Task: estimate the ωB97X-D3(BJ) result for the gas-phase protolysis Ta(CH3)3Cl2 + HCOOH → Ta(HCOO)(CH3)3Cl + HCl.
Answer: r(Ta–O) for the bond formed in the first product 2.22 Å, Ta–O Mayer bond order in the first product (new bond) 1.03, partial atomic charge (Hirshfeld) on Ta in product 1 0.71 e, length of the newly formed H–Cl bond in the second product 1.28 Å and MBO of the newly formed H–Cl bond in product 2 0.99

Task: estimate the r2SCAN+rVV10 result for NbOI2-type TaOFCl monolayer, F above / Cl below (structure relaxed starting from a polar configuration) (remark: not checked against measurements; it has no polar well).
Answer: Ta–O interatomic distance around Ta with 6 nearest neighbours 1.91 Å, shortest Ta–F bond length for 6-coordinate Ta 2.10 Å, largest Ta–F interatomic distance for Ta with 6 neighbours 2.14 Å, shortest Ta–Cl bond length for 6-coordinate Ta 2.40 Å and largest Ta–Cl interatomic distance for Ta with 6 neighbours 2.47 Å

Task: estimate the ωB97X-D3(BJ) result for the protolytic elimination of HCl from Ta(CH3O)(CH3)3Cl + CH3OH to form Ta(CH3O)2(CH3)3 in the gas phase.
Answer: r(Ta–O) for the bond formed in the first product 1.89 Å, Ta–O Mayer bond order in the first product (new bond) 1.11, partial atomic charge (Hirshfeld) on Ta in product 1 0.74 e, length of the newly formed H–Cl bond in the second product 1.28 Å and MBO of the newly formed H–Cl bond in product 2 0.99

Task: estimate the ωB97X-D3(BJ) result for the product complex of the vapor-phase ligand redistribution TaH2(CH3O)3 + AlH3 → TaH3(CH3O)2 + AlH2(CH3O) (total electron spin 0).
Answer: d(Ta–O) for the bond broken by the reaction 2.17 Å, Mayer bond order of the Ta–O bond broken in the reaction 0.42, d(Al–H) for the bond broken by the reaction 3.60 Å, Mayer bond order of the Al–H bond broken in the reaction 0.00, r(Ta–H) for the bond made in the reaction 1.76 Å and Mayer bond order of the new Ta–H bond made by the reaction 1.00

Task: estimate the ωB97X-D3(BJ) result for the gas-phase ligand-exchange reaction TaH3(CH3O)2 + SiH4 → TaH4(CH3O) + SiH3OCH3.
Answer: length of the first reactant's tantalum–oxygen bond undergoing reaction 1.86 Å, Ta–O Mayer bond order in the first reactant (reacting bond) 1.14, Hirshfeld charge of Ta in the first reactant 0.59 e, reacting Si-H bond distance in reactant 2 1.48 Å, MBO of the reacting Si–H bond in reactant 2 0.96 and silicon partial charge in reactant 2 (Hirshfeld scheme) 0.29 e

Task: estimate the B3LYP-D4/C-PCM result for the Ta2O5 model cluster TaO(OH)2-OTaO(OH)2 at the first transition state of its tantalum–oxygen bond cleavage by HF in aqueous medium (6 further explicit waters, etchant at 1 mol/L, a path on which the metal first binds the new group; at this point: Ta-F forms and 2 H transfers).
Answer: Ta–O distance to the leaving group 1.972 Å, absolute value of the imaginary frequency 71 1/cm, Ta-F distance (forming bond) 2.744 Å and angle between the forming bond and the leaving-group bond 76 degrees

Task: estimate the B3LYP-D4/C-PCM result for the third transition state in the aqueous cleavage of the Ta-O bond of TaO(OH)2-OTaO(OH)2 (a cluster model of Ta2O5) by acetic acid (3 further explicit waters, etchant at 1 mol/L, a path on which the metal first binds the new group; at this point: H transfer).
Answer: Ta–O distance to the leaving group 2.309 Å and absolute value of the imaginary frequency 657 1/cm